First-principles data

## Ag7AuSn (Imm2)
r²SCAN results
avg. distance from Ag to its 12 NNs: 2.937 Å

## Sc3AgRh2Ge3 (Amm2)
r²SCAN results
avg. distance from Ag to its 12 NNs: 2.918 Å

## PtZn7Ag (Fmm2)
r²SCAN results
avg. distance from Ag to its 12 NNs: 2.763 Å

## AuAg6In2 (C2/m)
r²SCAN results
avg. distance from Ag to its 12 NNs: 2.955 Å

## TaAgPt3 (Cm)
r²SCAN results
avg. distance from Ag to its 12 NNs: 2.831 Å
avg. distance from Pt to its 12 NNs: 2.824 Å

## Ag2Au7Cu (Pm)
r²SCAN results
avg. distance from Ag to its 12 NNs: 2.905 Å
avg. distance from Au to its 12 NNs: 2.894 Å

## Ag4AuSn (C2/m)
r²SCAN results
avg. distance from Ag to its 12 NNs: 2.958 Å
avg. distance from Au to its 12 NNs: 2.960 Å

## MnAg8Cu2 (C2/m)
PBEsol results
avg. distance from Ag to its 12 NNs: 2.809 Å